Computed values

Br6Li2Re (R-3); r²SCAN+rVV10; max. atomic moment 1.98 μ_B; μ_0M_s 0.00 T; energy gain of the FM state over the most stable alternative spin configuration -10 meV per magnetic atom
CrNbSi (P-62m); DFT (r2SCAN); max. atomic moment 2.36 μ_B; μ_0M_s 0.58 T; abs(P(EF)) 28 %; energy gain of the FM state over the most stable alternative spin configuration 44 meV per magnetic atom
Ba2NbO6V (I4/mmm); hybrid DFT (HSE06); max. atomic moment 1.51 μ_B; μ_0M_s 0.00 T; energy gain of the FM state over the most stable alternative spin configuration -16 meV per magnetic atom
LuMnSn2 (P21/m); DFT (r2SCAN); max. atomic moment 3.57 μ_B; μ_0M_s 0.00 T; abs(P(EF)) 0.00 %; energy gain of the FM state over the most stable alternative spin configuration -46 meV per magnetic atom
orthorhombic perovskite CaO3V; DFT (r2SCAN) (remark: the magnetic order is undecided); max. atomic moment 0.81 μ_B; μ_0M_s 0.22 T; abs(P(EF)) 100 %; energy gain of the FM state over the most stable alternative spin configuration 4 meV per magnetic atom
Ge16NiO48Sr15 (Imm2); r²SCANh (remark: the magnetic order is undecided); max. atomic moment 1.65 μ_B; μ_0M_s 0.03 T
AgGd2Os (P4/mmm); DFT (r2SCAN); max. atomic moment 7.11 μ_B; μ_0M_s 1.88 T; abs(P(EF)) 21 %; energy gain of the FM state over the most stable alternative spin configuration 7 meV per magnetic atom
BaYFe2O5 (Pmma); r²SCAN+U; max. atomic moment 3.73 μ_B; μ_0M_s 0.00 T; energy gain of the FM state over the most stable alternative spin configuration -169 meV per magnetic atom
CuMg2Nb2O8 (C2/c); DFT (r2SCAN); max. atomic moment 0.70 μ_B; μ_0M_s 0.00 T; energy gain of the FM state over the most stable alternative spin configuration -4 meV per magnetic atom
LiBa3Ir2O9 (P63/mmc); DFT (r2SCAN) (remark: the magnetic order is undecided); max. atomic moment 0.79 μ_B; μ_0M_s 0.00 T
MgMnSi2O6 (C2/c); r²SCAN+U; max. atomic moment 4.20 μ_B; μ_0M_s 0.00 T; energy gain of the FM state over the most stable alternative spin configuration -4 meV per magnetic atom
FeO6TaTi (P42nm); r²SCAN+U; max. atomic moment 4.02 μ_B; μ_0M_s 0.00 T; energy gain of the FM state over the most stable alternative spin configuration -7 meV per magnetic atom